HSE06 hybrid DFT run on tetragonal LuTeSe2O in P4/nmm (remark: doubtful: it includes the strain energy of another functional's geometry) finished: E_form = -1.54 eV atom⁻¹
HSE06 hybrid DFT run on monoclinic V3Pt5 in P2/m, at the lattice parameters of Mn3Pt5 finished: computed E_gap = 0.00 eV
DFT (PBEsol) run on Pt3SSe3Te2 in Cm, -1% biaxial strain in the (001) plane finished: mean atomic volume = 20.9 Å3/atom
DFT-LDA run on tetragonal AgFe2SbTe4 in I-42m (remark: not the ground state) finished: magnetic moment per atom = 0.82 μB/atom
DFT (PBEsol) run on triclinic ordered Hf0.75Zr0.25O2 in P-1 finished: m_e* = 0.87 mₑ
DFT (PBEsol) run on Lu3RuGa2Zn3 in P-62m finished: mean atomic volume = 18.1 Å3/atom
DFT-LDA run on orthorhombic Fe4Co4PtNi in Amm2, 10 GPa finished: magnetic moment per atom = 1.46 μB/atom
r2SCAN+rVV10 run on NbNiSi3 in Cmmm, -0.8% uniaxial strain along [001] finished: computed E_gap = 0.00 eV
PET-OMat-S+D3(BJ) (machine-learned potential) run on RbVN2 in Fd-3m finished: bulk modulus K = 109 GPa
r2SCAN meta-GGA run on trigonal Hg3ZnS2Se2 in P3m1 finished: computed E_gap = 0.00 eV
PET-OMat-S (machine-learned potential) run on cubic TaRhNi4 in F-43m, +2% equibiaxial strain in (111) finished: total energy per atom referenced to zero strain = 12.01 meV per atom, mean in-plane stress σ_∥ (positive = tensile) = 7.557 GPa
DFT (PBEsol) run on tetragonal Pd2Ni in I4/mmm, in the ferromagnetic phase finished: magnetic moment per atom = 0.48 μB/atom
PBEsol+D3(BJ) run on trigonal Sb2Se3 in P-3m1 finished: elastic stiffness c44 = 22.67 GPa, ν (Hill average) = 0.315
PET-OMat-S (machine-learned potential) run on tetragonal YScSb in I4/mmm finished: mean atomic volume = 25.8 Å3/atom
non-SCC DFTB (tight binding) run on moganite (SiO2), +1.5% [010]/[001] shear strain finished: total energy per atom referenced to zero strain = 0.002 meV per atom, shear stress τ = 0.011 GPa
r2SCAN meta-GGA run on Lu3Co2Zn in P4/mmm, on the lattice of Y3Co2Zn finished: magnetic moment per atom = 0.18 μB/atom
DFT (PBEsol) run on monoclinic YFeIn in C2/m, 2 GPa finished: unit-cell parameter a = 12.81 Å, b = 3.787 Å, cell length c = 5.056 Å, density ρ = 7.223 g/cc, mean nearest-neighbor separation = 2.497 Å, shortest In–X distance (X in the first shell) = 2.664 Å
HSE06 hybrid DFT run on tetragonal LiCd2AlTe4 in I-42m finished: computed direct gap E_g,dir = 2.385 eV, hole conductivity effective mass (directional harmonic mean) = 0.348 mₑ
r2SCAN meta-GGA run on orthorhombic BaLa2O4 in Cmcm finished: m_e* = 0.74 mₑ
ωB97X run on orthorhombic Cu3AgTiTe4 in I222, -0.8% equibiaxial strain in (001) finished: computed E_gap = 5.38 eV
PET-OMat-S (machine-learned potential) run on monoclinic TiNi3 in P2_1/m (remark: without LO-TO splitting) finished: highest-frequency Γ mode without LO–TO splitting = 278 1/cm
r2SCAN meta-GGA run on monoclinic Sr2YScCu4Zn4 in C2/m finished: average DOS within approximately ±0.4 eV of the Fermi level = 0.707 states/eV per atom
r2SCAN+D3(BJ)-ATM run on C5H4N2O2 in P21/m, -2% uniaxial strain along [010] (remark: doubtful) finished: m_e* = 3.07 mₑ
GAM run on tetragonal Tl2MnSiTe4 in I-42m finished: largest single-site spin moment (m_max) = 4.407 μB